HfS2 (P-3m1) with Br on 5.56% of the S sites (1.7×10²¹ cm⁻³) (bulk layered crystal, periodic array of neutral dopants, at the undoped r2SCAN+rVV10 lattice, no spin-orbit coupling) was studied in TASK on r²SCAN+rVV10 geometries (remark: not checked against measurements), where its bromine character of the conduction band edge equals 0.3 % and its conduction band edge spin splitting (minority minus majority) equals 0.024 eV.